Crystal & Space group & Theory & Sn s character of the valence band edge [%] \\
\hline
SnS & R-3m & r2SCAN+rVV10 & 32 \\